Computed values

According to DFT-PBEsol, I on a lattice site (ITe) in trigonal Te (space group P3_121, no. 152) (substituted fraction x = 1/27) has a calculated electronic gap between occupied and empty levels of 0.000 eV. At the DFT (LDA) level, trigonal Ga2AlAs3 (space group P3m1, no. 156) (biaxially strained by +3% in the (0001) plane ({111} in cubic notation)) shows a calculated electronic gap between occupied and empty levels of 0.077 eV. At the DFT-PBEsol level, hexagonal CaAgP (space group P-62m, no. 189) shows a calculated electronic gap between occupied and empty levels of 0.000 eV. At the r²SCAN+rVV10 level, a neutral Mo-on-Te antisite in Mo2S3Te (space group P3m1) (24-atom cell) shows a calculated electronic gap between occupied and empty levels of 0.000 eV. According to DFT-PBEsol, Ga replacing Ge (GaGe) (site 3 of 3) in trigonal Sn2Ge3Si3 (space group P3m1, no. 156) (substituted fraction x = 1/12) has a calculated electronic gap between occupied and empty levels of 0.000 eV. At the vdW-DF-C09 level, a neutral Mo vacancy in 2H-MoS2 (space group P63/mmc) (24-atom cell) (remark: doubtful: the moment doesn't fit the electron count, so bands are partly filled on this k-mesh) shows a calculated electronic gap between occupied and empty levels of 0.000 eV. According to HSE06@PBE, a neutral missing Sn atom (VSn) in vacancy-ordered double perovskite Cs2SnCl6 (space group Fm-3m, no. 225) (cell size N_atoms = 36) has a calculated electronic gap between occupied and empty levels of 2.073 eV. According to DFT-PBE, Sn substituting for In in CsAg2In2As3 (space group P-4m2) (under -0.75% of biaxial strain in the (001) plane, 25% Sn) has a calculated electronic gap between occupied and empty levels of 0.000 eV. At the DFT-PBE level, tetragonal Bi2Ru2O7 (space group I4_1/amd, no. 141) shows a calculated electronic gap between occupied and empty levels of 0.000 eV. According to DFT-HSE06, a neutral Si vacancy (site 10 of 13) in Ge3Si13 (space group Pm) (32-atom cell) has a calculated electronic gap between occupied and empty levels of 0.000 eV. At the DFT-HSE06 level, Te replacing I (TeI) in tetragonal AgO4I (space group I-42m, no. 121) (25% Te-doped, at a (001) biaxial strain of -1% (ordered structure's axes)) shows a calculated electronic gap between occupied and empty levels of 0.000 eV. At the r²SCAN+rVV10 level, Mg replacing Si (MgSi) (site 2 of 5) in trigonal SnSi5 (space group P3m1, no. 156) (substituted fraction x = 1/20) shows a calculated electronic gap between occupied and empty levels of 0.000 eV.